We ran DFT (r2SCAN) on YFe₂SiC in Cmcm and found that its largest atomic moment is 1.85 μB, its magnetisation is 0.00 T, its size of the spin polarisation at Fermi level is 0.00 % and its lead of parallel spins over the best other order is -119 meV per magnetic atom.
When quadruple perovskite SmCu₃Fe₄O₁₂ is calculated with DFT (r2SCAN) (remark: 4f moments left out), the largest atomic moment is 3.36 μB, the magnetisation is 0.84 T, the size of the spin polarisation at Fermi level is 89 % and the lead of parallel spins over the best other order is 18 meV per magnetic atom.
We ran DFT (r2SCAN) on K₃Ca(BO₃)₂ in C2/m and found that its largest atomic moment is 0.12 μB and its magnetisation is 0.07 T.
We ran r2SCAN+U on LuV₂O₆ in P1̄ and found that its largest atomic moment is 0.70 μB and its magnetisation is 0.00 T.